Computed values

With transition-state theory on optB88-vdW//r2SCAN+rVV10, we obtain for the reaction N-H* + MoCl5 → N-MoCl4* + HCl on (001)-oriented monoclinic HfO₂ with an aminated surface of 3.8 NH₂ bridges and 3.8 OH bridges per nm² (1.06 nm² periodic slab, gas held at 10 Pa) (remark: r2SCAN+rVV10 missed its lab check on sticking probabilities; other bonds change too; the adsorbed molecule has a nearly broken bond; the slab has a lower form; with estimated vibrations) a log10(k/s⁻¹) from the adsorbed state at 250 °C of 4.4.
With optB88-vdW//r2SCAN+rVV10, we obtain for the reaction Ru(tmm)(CO)3 → Ru(tmm)(CO)2* + CO* (Ru(tmm)(CO)3 = tricarbonyl(trimethylenemethane)ruthenium) at a full inhibitor layer of FC6H4NH2 (bound by FC6H4NH2 → C6H5NF* + ½ H2; 2.5 per nm²) on pristine Ru(0001) (surface cell area 1.57 nm²) (remark: not checked against measurements; from a constrained structure, not a true saddle; the inhibitors move aside, over an unknown barrier; the top may be a constrained point on the way into the layer) an ETS relative to the separated reactants of 0.75 eV and a transition-state energy difference between the inhibited and uninhibited surfaces (inhibited − uninhibited, each at its best site) of 3.90 eV.
With r2SCAN+rVV10, we obtain for bis(N,N'-diisopropylacetamidinato)manganese adsorbed on a full inhibitor layer of aniline (bound by aniline → C6H6N* + ½ H2; 4.5 per nm²), less one molecule per cell, on bare TiN(100) (1.78 nm² cell) (remark: not checked against measurements) a ΔE_ads for the molecularly adsorbed state (negative = stable) of -0.92 eV.
Calculations on RuO4 adsorbed on SiO₂(101) (α-cristobalite, 4.9 Si-H/nm²) (1.63 nm² periodic slab, gas held at 10 Pa) with transition-state theory on r2SCAN+rVV10 (remark: not checked against measurements; a lower, reacted state exists) yield a common logarithm of the fraction of sites occupied by the intact molecule at equilibrium at 250 °C, disregarding reactions of -8.6.
Calculations on the reaction MoO2Cl2 → MoOCl2* + O* on W(110) surface covered by half a monolayer of oxygen on triply coordinated sites in a (2×1) pattern (surface cell area 1.13 nm²) with r2SCAN+rVV10 (remark: a structure isn't fully relaxed) yield a Bader charge of the reacting W atom at the transition state of 0.67 e and a Bader charge of the reacting Mo atom at the transition state of 2.00 e.